With HSE06 on r2SCAN geometries, we obtain for InGaZnO4 (R3m) with Ge on 11.1% of the Zn sites (1.4×10²¹ cm⁻³) (crystal with Ga and Zn in separate layers, periodic array of neutral dopants, at the undoped r2SCAN lattice, site symmetry m, no spin-orbit coupling) (remark: this method missed its lab check) a calculated change in the band gap (undoped host with as many electrons in jellium) of -0.200 eV, a rise of the absorption edge (undoped host with as many electrons in jellium) of 1.808 eV, an optical effective mass (undoped host with as many electrons in jellium) of 0.593 m_e and a unscreened plasma energy (undoped host with as many electrons in jellium) of 2.52 eV.
With HSE06, we obtain for a N_3≡Si configuration, Si substituting for the dangling-bond Ga, near the interface of Si3N4 on the polar GaN faces (0.6 Å into the GaN from its (0001) gallium-face interface with Si3N4 (interface 1)) (remark: one site in one model; this method missed its lab check) an isotropic Si-29 hyperfine coupling of the atom with the most spin (charge state +1) of -651.4 MHz.
With RPBE//rev-vdW-DF2, we obtain for the surface reaction SiH3CH3_ad → SiH2CH3_ad + H_ad on Si-terminated MoSi2(112) (tetragonal phase) in the presence of 5.6 coadsorbed I per nm² (surface cell area 1.24 nm²) (remark: the barrier may be far too high, as the path may not begin at the reactant's lowest pose; the surface itself rearranges; the layer rearranges into a higher form than its reference, and a lower one may exist; the search may have missed a lower arrangement of the layer; it binds differently on the clean surface) an energy of the transition state less that on the clean surface, both relative to the gas of 1.46 eV.
With r2SCAN+rVV10, we obtain for an unsupported 6-cation-layer Hf0.5Zr0.5O2 (-111) slab cleaved from the monoclinic P21/c phase (Hf and Zr in alternate planes, bare, doped with 1 Ce for Hf per 44 Å² cell, dopants in the outermost cation layer) (remark: this method missed its lab check) a segregation energy from the film's middle (negative if favorable) of -1.080 eV per Ce.
With r2SCAN, we obtain for a Ga atom (bonded to 4 O at 1.86 to 1.99 Å) in amorphous 3:1:1 indium-gallium-zinc oxide (pristine, quenched model 8) (remark: such values missed their lab check; a learned potential made the glass) a quadrupole coupling C_Q of ⁷¹Ga of 13.8 MHz and a field-gradient asymmetry η of 0.61.
Calculations on an ordered monolayer of the phosphonic acid C6H2F5O3P (R-PO(OH)2 → RPO3H* + ½ H2, R = pentafluorophenyl) on bare Pt(111) surface with BEEF-vdW on rev-vdW-DF2 geometries (remark: this kind of calculation missed its lab check; at one density or more, includes a rearrangement of the surface) yield a packing density with the lowest energy per molecule (out of 3, 3.75 and 4.28) of 3.75 molecules/nm².
With ωB97X-D3(BJ), we obtain for gaseous ScCl3(thf)⁻ (doublet, anion of: trichloro(tetrahydrofuran)scandium) a Hirshfeld spin population on the tetrahydrofuran ligand of 0.05.
With r2SCAN+rVV10, we obtain for the etch step (*Ge)2(*GeH)Ge• + CH3F(g) → (*Ge)2(*GeH)GeF + CH3(g) (the dangling bond taking F from CH3F) on H-Ge(100) surface (2×1, 1 H on each dimer atom) (1.28 nm² surface cell) a length of the new Ge-F bond in the product of 1.77 Å.